DFT results

Crystal; Space group; Theory; Mean density of states in a window of roughly ±0.4 eV centred on E_F [states/eV per atom]; Spin polarization near the Fermi level [%]; Highest spin magnetic moment among all atomic sites [μB]
Hf2Ir2CoNiAl2; P-4m2; DFT-PBEsol; 0.534; 8.97; 1.014
NiPd4Co3; No. 187; OFR2; 1.116; -67.30; 2.049